First-principles data

Task: estimate the a collision-limit estimate on ωB97M-V//PBE0-D3(BJ) result for the gas-phase reaction CI3 → CI2 + I (remark: not checked against measurements).
Answer: log₁₀ of the upper-bound high-pressure-limit rate coefficient in s⁻¹ at 200 °C -3.8, log₁₀ of the upper-bound high-pressure-limit rate coefficient in s⁻¹ at 300 °C -0.3 and log₁₀ of the upper-bound high-pressure-limit rate coefficient in s⁻¹ at 400 °C 2.2

Q: What does a collision-limit estimate on ωB97M-V//PBE0-D3(BJ) give for the gas-phase reaction SnMe3(SH) → SnMe3 + SH (remark: not checked against measurements)?
A: The log₁₀ of the upper-bound high-pressure-limit rate coefficient in s⁻¹ at 200 °C is -18.6, the log₁₀ of the upper-bound high-pressure-limit rate coefficient in s⁻¹ at 300 °C is -12.4 and the log₁₀ of the upper-bound high-pressure-limit rate coefficient in s⁻¹ at 400 °C is -8.0.

Q: What does a collision-limit estimate on CCSD(T)//PBE0-D3(BJ) give for the gas-phase reaction BCl2(dmae) → BCl2 + dmae (dmae: 2-dimethylaminoethoxo) (remark: not checked against measurements)?
A: The log₁₀ of the upper-bound high-pressure-limit rate coefficient in s⁻¹ at 200 °C is -48.7, the log₁₀ of the upper-bound high-pressure-limit rate coefficient in s⁻¹ at 300 °C is -36.5 and the log₁₀ of the upper-bound high-pressure-limit rate coefficient in s⁻¹ at 400 °C is -27.9.

Q: What does a collision-limit estimate on r2SCAN-D4//PBE0-D3(BJ) give for the gas-phase reaction AlMe2Br → AlMeBr + Me (remark: not checked against measurements)?
A: The log₁₀ of the upper-bound high-pressure-limit rate coefficient in s⁻¹ at 200 °C is -17.0, the log₁₀ of the upper-bound high-pressure-limit rate coefficient in s⁻¹ at 300 °C is -10.9 and the log₁₀ of the upper-bound high-pressure-limit rate coefficient in s⁻¹ at 400 °C is -6.6.

Task: estimate the a collision-limit estimate on ωB97M(2)//PBE0-D3(BJ) result for the gas-phase reaction HfH2 → HfH + H (remark: not checked against measurements; spin-orbit coupling is treated only roughly).
Answer: log₁₀ of the upper-bound high-pressure-limit rate coefficient in s⁻¹ at 200 °C -16.6, log₁₀ of the upper-bound high-pressure-limit rate coefficient in s⁻¹ at 300 °C -11.0 and log₁₀ of the upper-bound high-pressure-limit rate coefficient in s⁻¹ at 400 °C -7.0

Q: What does a collision-limit estimate on ωB97M(2)//PBE0-D3(BJ) give for the gas-phase reaction MoI5 → MoI4 + I (remark: not checked against measurements)?
A: The log₁₀ of the upper-bound high-pressure-limit rate coefficient in s⁻¹ at 200 °C is 7.1, the log₁₀ of the upper-bound high-pressure-limit rate coefficient in s⁻¹ at 300 °C is 8.7 and the log₁₀ of the upper-bound high-pressure-limit rate coefficient in s⁻¹ at 400 °C is 9.8.

Q: What does a collision-limit estimate on PBE0-D3(BJ) give for the gas-phase reaction GaCl2I → GaCl2 + I (remark: not checked against measurements)?
A: The log₁₀ of the upper-bound high-pressure-limit rate coefficient in s⁻¹ at 200 °C is -14.0, the log₁₀ of the upper-bound high-pressure-limit rate coefficient in s⁻¹ at 300 °C is -8.6 and the log₁₀ of the upper-bound high-pressure-limit rate coefficient in s⁻¹ at 400 °C is -4.9.

Task: estimate the a collision-limit estimate on CCSD(T)//PBE0-D3(BJ) result for the gas-phase reaction Sn(iPr)(NMe2)3 → Sn(NMe2)3 + iPr (remark: not checked against measurements).
Answer: log₁₀ of the upper-bound high-pressure-limit rate coefficient in s⁻¹ at 200 °C -6.1, log₁₀ of the upper-bound high-pressure-limit rate coefficient in s⁻¹ at 300 °C -1.5 and log₁₀ of the upper-bound high-pressure-limit rate coefficient in s⁻¹ at 400 °C 1.8